| Formula | Symmetry | Theory | Average plasma frequency ωp [eV] |
|---|---|---|---|
| tetragonal Zr₅HTe₄ | I4/m, tetragonal | r2SCAN, from the Fermi surface | 2.47 |
| orthorhombic Y₃Tc₂Ge₃ | Cmcm, orthorhombic | PBEsol, from the Fermi surface | 2.54 |
| orthorhombic Lu₂Ni₂Pb | Cmmm, orthorhombic | r2SCAN+rVV10, from the Fermi surface | 4.50 |
| tetragonal Sr₃Cu₄P₄F₂ | I4/mmm, tetragonal | r2SCAN, from the Fermi surface | 2.74 |
| hexagonal PdH | P6₃/mmc, hexagonal | r2SCAN+rVV10, from the Fermi surface | 6.73 |
| Zr6CoBi2 | P-62m | r2SCAN, from the Fermi surface | 3.09 |
| hexagonal LiCaCuZn₃ | P6̄m2, hexagonal | r2SCAN, from the Fermi surface | 5.65 |
| NaSc4Se5 | R3m | r2SCAN+rVV10, from the Fermi surface | 2.82 |
| hexagonal LuZnGe | P6₃/mmc, hexagonal | r2SCAN, from the Fermi surface | 2.76 |
| Nb₂CS MAX phase | - | r2SCAN, from the Fermi surface | 4.94 |
| tetragonal Sc₅Pt₂Sb | I4/mcm, tetragonal | r2SCAN, from the Fermi surface | 1.53 |
| Y2Ru | Pnma | r2SCAN, from the Fermi surface | 1.61 |